First-principles data

Al10 Ba10 Bi1 In1 [Pmm2, #25], +2.4% biaxial strain in the (001) plane / PBEsol / volume: 32 Å³/atom
K1 La1 O6 Sn2 [P4/mmm, #123], +2.4% biaxial strain in the (001) plane / r2SCAN / volume: 14 Å³/atom